Calculated properties

HSE06 predicts that In5PAs2Sb2 (Imm2) (+3.6% shear strain between [100] and [001]) has a calculated Eg (direct) of 0.254 eV. Stillinger-Weber (force field) predicts that Cd2Zn2SSe3 (R3m) has a GH of 32.63 GPa, a VRH Young's modulus of 83.77 GPa, a second-order elastic constant C11 of 115.3 GPa, a second-order elastic constant C12 of 45.25 GPa, a second-order elastic constant C13 of 37.78 GPa and a second-order elastic constant C33 of 109.3 GPa. r²SCAN gives AuSn2Bi3 (Cc) an average DOS within approximately ±0.4 eV of the Fermi level of 0.224 states/eV per atom and a maximum zone-centre vibrational frequency of the computational cell of 149.3 cm⁻¹. HSE06 predicts that ScAu5 (P-62m) has an incompressibility of 132 GPa.